DFT-LDA predicts that a (101̄0)-oriented surface of NiAs-type NiBi (7.2 Å thick layer) has an E_vac − E_F of 4.41 eV.
r2SCAN+rVV10 gives a (001)-oriented surface of B11 ZrAg [P4/nmm, tetragonal] (6.5 Å thick layer) an E_vac − E_F of 4.04 eV.
DFT-LDA predicts that the (11-20) surface of AlCu [R-3m] (5.5 Å film) has an E_vac − E_F of 4.22 eV.
GGA-PBE predicts that the (110) surface of RhPt [P4/mmm] (5.8 Å film) has an E_vac − E_F of 5.39 eV.
GGA-PBE gives a (100)-oriented surface of ZrTiN [Pmn2₁, orthorhombic] (4.8 Å thick layer) an E_vac − E_F of 3.37 eV.
GGA-PBE gives a film, in (001) orientation, of ordered Mg₀.₅Zn₀.₅O (roughly 9 Å in thickness, a {100} face of the cubic parent, outermost zinc substituted with copper) an E_vac − E_F of 4.81 eV.
GGA-PBE gives a (101̄0)-oriented surface of ZnAl₂ [P3̄m1, trigonal] (12.1 Å thick layer) an E_vac − E_F of 4.04 eV.
optB88-vdW predicts that a (111)-oriented surface of fcc Co (6.1 Å thick layer) has an E_vac − E_F of 5.00 eV. When Co (fcc, Fm-3m) is measured, the work function is 5 eV.
GGA-PBEsol predicts that a neutral Sn-on-Se antisite (next to 1 Sn and 2 Ti) in a sheet of Ti3SnSe8 (36-atom cell) (remark: doubtful) has an E_vac − E_F of 5.17 eV.
AM05 gives a (110)-oriented surface of rock-salt ZrN [Fm3̄m, cubic] (4.8 Å thick layer) an E_vac − E_F of 2.51 eV. In the lab, ZrN (Fm-3m) shows a work function of 3.9 eV.
PW91 predicts that the (10-10) surface of BiPd [P63/mmc] (11.1 Å film) has an E_vac − E_F of 4.23 eV.
GGA-PBE predicts that a (010)-oriented surface of BaPd₂SbBi [Pmm2, orthorhombic] (17.1 Å thick layer) has an E_vac − E_F of 3.73 eV.